[HSE06 on r²SCAN+rVV10 geometries] P42/nmc tetragonal HfO2, Lu on 6.25% of cation sites, compensating O vacancies on 1.56% of O sites, epitaxially strained to the (001) plane of the polar phase at -2% biaxial strain, in its own lowest-energy orientation, single Hf30Lu2O63 SQS (remark: not checked against measurements): calculated band-gap energy (counting any defect levels) = 5.93 eV
[HSE06 on r²SCAN+rVV10 geometries] layered hexagonal (held flat) Al0.75Sc0.25N with Hf on 6.25% of the cation sites and compensating vacancies on 2.08% of the cation sites, clamped to the wurtzite phase's (0001) plane at -2% biaxial strain, one quasi-random Al32Sc12Hf3N48 cell (remark: this method missed its lab check): calculated band-gap energy (counting any defect levels) = 2.79 eV
[HSE06 on r²SCAN+rVV10 geometries] polar Pca2₁ phase of ZrO2 with 6.25 cat.% Sr and 12.5 cat.% Nb, cell relaxed to zero stress, single Zr26Nb4Sr2O64 SQS, lowest-energy polarization inversion path found with no imposed uniformity, 32 f.u.: calculated band-gap energy (at the transition state) = 4.61 eV
[r²SCAN+rVV10] polar Pca2₁ phase of Hf0.5Zr0.5O2 with 6.25 cat.% Al and 6.25 cat.% Ta, epitaxially strained to the (001) plane of the polar phase at +2% biaxial strain, in its own lowest-energy orientation, single Hf14Zr14Al2Ta2O64 SQS (remark: not checked against measurements): calculated band-gap energy (counting any defect levels) = 4.28 eV
[HSE06 on r²SCAN+rVV10 geometries] Zn-doped zinc-blende BeO (41.7% of cations replaced), stress-free, Be28Zn20O48 SQS supercell, one configuration (remark: this method missed its lab check): calculated band-gap energy (counting any defect levels) = 4.72 eV
[HSE06 on r²SCAN+rVV10 geometries] antipolar orthorhombic (Pbca) ZrO2 with Sc on 12.5% of the cation sites and compensating vacancies on 3.12% of the O sites, clamped to the polar phase's (111) plane at 0% biaxial strain, in its own lowest orientation, one quasi-random Zr28Sc4O62 cell (remark: not checked against measurements): calculated band-gap energy (counting any defect levels) = 5.25 eV
[DFT (LDA)] Li/Hf co-doped rocksalt AlN with 2.08% Li and 4.17% Hf on the cation sites, stress-free, Al45Hf2LiN48 SQS supercell, one configuration (remark: the same calculation in HSE06 missed its lab check): calculated band-gap energy (counting any defect levels) = 2.11 eV
[DFT (LDA)] P42/nmc tetragonal ZrO2, Er on 6.25% of cation sites, compensating O vacancies on 1.56% of O sites, epitaxially strained to the (001) plane of the polar phase at +2% biaxial strain, in its own lowest-energy orientation, single Zr30Er2O63 SQS (remark: not checked against measurements; the tetragonal cell is distorted, and is tetragonal only on average; 4f levels left out): calculated band-gap energy (counting any defect levels) = 3.93 eV
[DFT-r2SCAN] AlInS2Se in a single α-In2Se3-type layer with bottom-up stacking S, Al, Se, In, S, relaxed from a polar starting structure with the fourfold-coordinated metal at the bottom and the sixfold-coordinated one on top (remark: not checked against measurements; another form is lower than the polar one): calculated band-gap energy = 1.61 eV
[HSE06 on r²SCAN+rVV10 geometries] bilayer of PtSSe (S-Pt-Se from the bottom) in AbC AcB stacking, stacking listed bottom to top, anions in uppercase (remark: not checked against measurements): calculated band-gap energy = 1.39 eV
[r²SCAN+rVV10] zinc blende AlN co-doped with 8.33% Ga and 8.33% Y on the cation sites, stress-free, Al40Ga4Y4N48 SQS supercell, one configuration (remark: the same calculation in HSE06 missed its lab check): calculated band-gap energy (counting any defect levels) = 3.58 eV
[HSE06 on r²SCAN+rVV10 geometries] wurtzite Al0.75Sc0.25N with Mg on 4.17% of the cation sites and Hf on 4.17% of the cation sites, stress-free, one quasi-random Al32Sc12Hf2Mg2N48 cell (remark: this method missed its lab check): calculated band-gap energy (counting any defect levels) = 4.35 eV
[DD-PBE0 on r²SCAN+rVV10 geometries] a (111) superlattice of perovskite SrTiO3 and BaZrO3, 1 and 1 cation planes in turn, stress-free, space group I-4 (remark: not checked against measurements; its symmetry isn't settled): calculated band-gap energy = 4.16 eV
[HSE06 on r²SCAN+rVV10 geometries] polar orthorhombic (Pca21) Hf0.5Zr0.5O2 with La on 6.25% of the cation sites and Ta on 6.25% of the cation sites, (001) film at -2% biaxial strain, one quasi-random Hf14Zr14La2Ta2O64 cell, uniform polarization reversal with oxygen crossing the cation planes, through Pbcm: calculated band-gap energy (at the transition state) = 5.11 eV
[HSE06 on r²SCAN+rVV10 geometries] Ca-doped, O-deficient Pca2_1 HfO2 with Ca on 3.12% of cation sites and O vacancies on 1.56% (charge-compensating) plus 3.12% (uncompensated) of the O sites, stress-free, single Hf31CaO61 special quasirandom structure, collective polarization reversal through the nonpolar tetragonal intermediate: calculated band-gap energy (at the transition state) = 2.46 eV
[HSE06 on r²SCAN+rVV10 geometries] polar orthorhombic (Pca21) ZrO2 with La on 6.25% of the cation sites and compensating vacancies on 1.56% of the O sites, film orientation (111), biaxial strain -1%, one Zr30La2O63 SQS, switching path: uniform, via tetragonal: calculated band-gap energy (at the transition state) = 4.99 eV